Computed values

We ran rev-vdW-DF2 on r2SCAN+rVV10 geometries on the reaction Si-O + H2 → Si-H + H-O of one molecule with one Si-O bond in amorphous phase of SiO2 (breaking one 1.62 Å bond, chosen for its low saddle-point energy, between an attacked Si with 4 O ligands and a leaving O linking 2 Si at an angle of 132°) (remark: barely checked against measurements; a learned potential made the glass; probably about 0.2 eV too low, to judge by coupled cluster on molecules) and found that its E(TS) − E(free molecule) − E(empty glass) is 2.04 eV and its reaction barrier measured from the molecule's most stable state beside the bond is 2.13 eV. When the reaction Mo(CO)6 → Mo(CO)5* + CO* at a full inhibitor layer of 1,3-dimethylimidazol-2-ylidene (bound by IMe → C5H7N2* + ½ H2; 3.4 per nm²) on bare W(110) slab (1.48 nm² surface unit cell) is calculated with optB88-vdW//r2SCAN+rVV10 (remark: not checked against measurements; other bonds change too; the top may be a constrained point on the way into the layer), the ETS − E(separated reactants) is -0.56 eV and the transition-state energy difference between the inhibited and uninhibited surfaces (inhibited − uninhibited, each at its best site) is 3.94 eV. When the reaction RuO4 → RuO3* + O* at a full inhibitor layer of (dimethylamino)trimethylsilane (bound by SiMe3(NMe2) → SiC5H14N* + ½ H2; 1.9 per nm²) on bare Ru(0001) (1.57 nm² cell) is calculated with optB88-vdW//r2SCAN+rVV10 (remark: not checked against measurements; from a constrained structure, not a true saddle; the inhibitors move aside, over an unknown barrier), the ETS − E(separated reactants) is -3.96 eV and the transition-state energy difference between the inhibited and uninhibited surfaces (inhibited − uninhibited, each at its best site) is 0.60 eV. When the reaction Mo(CO)6 → Mo(CO)5* + CO at a full inhibitor layer of CF3COOH (bound by CF3COOH + NH2* → C2O2F3* + NH3; 3.4 per nm²) on amorphous Si3N4 with 4.3 NH2 and 4.3 NH per nm² (1.16 nm² cell) is calculated with rev-vdW-DF2//r2SCAN+rVV10 (remark: not checked against measurements; from a constrained structure, not a true saddle; its edge-sharing tetrahedra may be unusually reactive; one patch of a glass that a learned potential made; the slab has a lower form), the ETS − E(separated reactants) is 1.59 eV, the reaction barrier from the adsorbed state is 1.99 eV and the transition-state energy difference between the inhibited and uninhibited surfaces (inhibited − uninhibited, each at its best site) is 0.93 eV.